Q: What does PET-MAD-S 1.6 (machine-learned potential) give for Ti6RhCu (#139)?
A: The minimum optical phonon frequency ω_min at the Γ point (imaginary modes negative) is 90.34 cm-1.